Computed values

formula  system  functional  remark  thermochemical threshold at 0 K [eV]
gas-phase dissociative electron attachment e⁻ + CoCp(py) → Co(py) + Cp⁻  py: pyridine  B2GP-PLYP-D3(BJ)//ωB97X-D3(BJ)  not checked against measurements  2.19
gas-phase ion-pair formation e⁻ + Ti(vinyl)(NMe2)3 → Ti(vinyl)(NMe2)2⁺ + NMe2⁻ + e⁻  -  ωB97M-V//ωB97X-D3(BJ)  not checked against measurements  8.72
the gas-phase dissociative ionization e⁻ + VPhCl3 → VPhCl2 + Cl⁺ + 2 e⁻  -  PBE0-D3(BJ)//ωB97X-D3(BJ)  not checked against measurements  16.34
gas-phase dissociative ionization e⁻ + TiCl3(NMe2) → TiCl3⁺ + NMe2 + 2 e⁻  -  CCSD(T)//ωB97X-D3(BJ)  not checked against measurements; some of this molecule's thresholds have a large triples correction  12.28
e⁻ + MoO2Cl2(OC4H8) → [MoOCl2(OC4H8)]⁺ + O⁻ + e⁻ in the gas phase  thf: tetrahydrofuran  B2GP-PLYP-D3(BJ)//ωB97X-D3(BJ)  not checked against measurements  11.58
gas-phase dissociative ionization e⁻ + TaCl3(OiPr)2 → TaCl3(OiPr) + OiPr⁺ (rearranged) + 2 e⁻  -  ωB97M-V//ωB97X-D3(BJ)  not checked against measurements  9.84
gas-phase dissociative ionization e⁻ + As(NEtMe)2(OH) → As(NEtMe)2 + OH⁺ + 2 e⁻  -  ωB97M-V//ωB97X-D3(BJ)  not checked against measurements  16.65
loss of F⁻ from TaF4(NH2) on gas-phase electron attachment to leave neutral TaF3(NH2)  -  CCSD(T)//ωB97X-D3(BJ)  not checked against measurements  2.95